MgF2 (I4/m) / HSE06 hybrid DFT / calculated minimum direct energy gap: 9.57 eV; vs measured: MgF2 (P42/mnm): optical gap 11.8 eV (single crystal)
LiSrAs (Pnma) / HSE06 hybrid DFT / calculated minimum direct energy gap: 1.69 eV
Ba3GeBr2 (P-3m1) / r2SCAN+rVV10 / calculated minimum direct energy gap: 0.41 eV
K4HfO4 (C2/c) / HSE06 hybrid DFT / calculated minimum direct energy gap: 4.65 eV / bandgap calculated with spin–orbit coupling (SOC): 4.60 eV
tetragonal CuI / HSE06+D3 / calculated minimum direct energy gap: 2.87 eV / calculated density: 6.37 g/cm³ / E_hull (compound itself excluded from the hull): 15 meV atom⁻¹; vs measured: CuI (marshite, F-43m): density 5.63 g/cm³; CuI (sphalerite, F-43m): band gap 3.06 eV (298 K)
SrTa2Cl12 (P4/nbm) / HSE06 hybrid DFT / calculated minimum direct energy gap: 3.47 eV / bandgap calculated with spin–orbit coupling (SOC): 3.45 eV
I2O5 (P21/c) / r2SCAN+rVV10 / calculated minimum direct energy gap: 3.25 eV
AlAsO4 (Cmmm) / r2SCAN meta-GGA / calculated minimum direct energy gap: 2.32 eV